Simulation summary

Formula, Case, Theory, Remark, Result
"first transition state in the aqueous oxidation of the Si-Si bond of SiF2-Si on an edge of a ten-atom cage cut from silicon and capped with H, as on a (100) face (a cluster model of silicon) by H2O2 with NH3", "3 further explicit waters, etchant at 1 mol/L, its parts already together, multistep oxidation; at this point: Si-O forms and 2 H transfers", B3LYP-D4/C-PCM, -, Si-Si distance (bond to the leaving group) 2.352 Å; magnitude of the imaginary frequency 818 cm-1; Si-O distance (forming bond) 1.984 Å; angle between the forming bond and the bond to the leaving group 90 degrees
amorphous oxide of Ga and Zn in the atomic ratio 5:1, "O atom (bonded to 2 Ga and 1 Zn; 3.31 Å from the defect) at an O vacancy holding one H (charge +1; as H on metal; the missing O was bonded to 3 Ga; nearest metals Ga at 1.8 Å, Ga at 1.8 Å, Ga at 2.0 Å, Zn at 2.9 Å and Ga at 3.0 Å)", LAK on r2SCAN geometries, such values missed their lab check; a learned potential made the glass, quadrupole coupling C_Q of ¹⁷O 4.11 MHz